DFT results

| Formula | Case | Method | Remark | Formation energy of the O-rich interface from the stoichiometric one, referenced to O2 at 0 K without correction [eV per O added] |
|---|---|---|---|---|
| short-circuited TiN(111)/Hf0.5Zr0.5O2(001)/TiN(111) capacitor with a polar Pca2_1 film and Ti-terminated electrodes | monodomain ordered-alloy film 8 cation layers thick, rock-salt TiN strained into registry with it, atomically sharp interfaces, cubic fluorite taken as zero polarization, O added to the top interface at 1/6 per outermost cation, P_down state (away from the top electrode) | LDA on r²SCAN+rVV10 geometries | not checked against measurements; the film became distorted at an interface; the reference film became distorted at an interface; includes any change in the interface's reconstruction | -5.67 |
| ferroelectric Pca2_1 Hf0.5Zr0.5O2(111) film sandwiched between Ru(0001) electrodes under short-circuit conditions | 6 cation planes thick, ordered alloy, hcp Ru strained to fit the film, abrupt single-domain model, polarization counted from cubic fluorite, with 1 O added for each outermost cation at its top interface, polarized away from the top interface | r²SCAN+rVV10 | not checked against measurements; includes any change in the interface's reconstruction | -2.31 |